DFT results

Q: What does HSE06 give for KFe2Cl6 in P-1?
A: The calculated bandgap is 1.78 eV.

Task: estimate the r2SCAN result for MgTeO3 in Pnma, No. 62.
Answer: energy above the convex hull 62 meV atom⁻¹, atomization energy per atom 4.35 eV per atom, mass density 5.47 g/cm^3 and formation energy per atom including spin-orbit coupling -1.838 eV per atom

Task: estimate the r²SCAN+rVV10 result for Ba2P2Se6 in R-3, No. 148.
Answer: mean Bader basin volume V_Bader of Ba 29.0 Å3, mean Bader basin volume V_Bader of P 14.1 Å3 and mean Bader basin volume V_Bader of Se 32.7 Å3

Task: estimate the r2SCAN result for Ti3VS4 in P2/m, No. 10.
Answer: ΔHf -1.48 eV per atom

Q: What does r2SCAN give for the 121Sb nuclear gamma resonance (NGR) spectrum of ZrTiSbP in P-6m2, No. 187?
A: The site-averaged isomer shift δIS (rel. to InSb) is 1.09 mm/s.

Q: What does r2SCAN give for Pb5V3O12Cl in P6_3/m, No. 176?
A: The ΔHf is -2.06 eV per atom.

Q: What does r²SCAN shifted to the HSE06 gap give for CeY2PuO8 in Pmmm?
A: The refractive index for 589 nm light polarised parallel to the a-axis is 3.18, the index of refraction along b at a wavelength of 589 nm is 2.62 and the n (E ∥ c, λ = 589 nm) is 3.24.

Task: estimate the r²SCAN+rVV10 result for C10H9BrO3 in P21.
Answer: effective mass of electrons normal to the (100) plane 1.5 m0, conduction-band effective mass along b 1.5 m0 and electron effective mass along [001] 6.3 m0